{"formula": "Zr-substituted SrZrO3 perovskite (1 Zr replacing Sr, 1 Sr vacancy, 8-f.u. cell)", "case": "lowest arrangement found, stress-free, space group Pmm2", "xc": "DFT (PBEsol)", "remark": "not checked against measurements", "lowest optical phonon frequency ω(Γ) for the 39-atom cell with no LO-TO correction [cm^-1]": 39, "max. optical phonon freq. at Γ (39-atom cell, no NAC) [cm^-1]": 795}
{"formula": "SrZrO3 perovskite (2 Nb_Zr + 1 Sr vacancy per 8 f.u.)", "case": "lowest arrangement found, stress-free, space group P1", "xc": "DFT (PBEsol)", "remark": "not checked against measurements", "lowest optical phonon frequency ω(Γ) for the 39-atom cell with no LO-TO correction [cm^-1]": 68, "max. optical phonon freq. at Γ (39-atom cell, no NAC) [cm^-1]": 815}
{"formula": "zinc- and tungsten-doped TiO2 anatase (1 Zn and 1 W in place of titanium in 16 formula units)", "case": "lowest arrangement found, stress-free, space group Pmm2", "xc": "DFT (PBEsol)", "remark": "not checked against measurements", "lowest optical phonon frequency ω(Γ) for the 48-atom cell with no LO-TO correction [cm^-1]": 53, "max. optical phonon freq. at Γ (48-atom cell, no NAC) [cm^-1]": 862}